Computed values

The initial uptake of (ethylcyclopentadienyl)(pyrrolyl)ruthenium with no inhibitor on bare C54-TiSi₂(001) substrate against an amorphous SiO₂ substrate with 4.1 × 10¹⁴ OH/cm² (precursor gas at 10 Pa) was studied in transition-state theory on r²SCAN+rVV10 (no better than guessing on published processes) (remark: this method missed its lab check on sticking probabilities; first steps on ideal surfaces, not a film's selectivity; one patch of a glass that a learned potential made; the slab has a lower form; this approach missed its lab check on selectivity; uptake on SiO2 is rough; uptake on TiSi2(001) may be too high), where its lg of the uptake rate on TiSi₂(001) relative to that on SiO₂, at 250 °C equals 5.8 and its lg of the uptake rate on TiSi₂(001) relative to that on SiO₂, at 350 °C equals 4.9.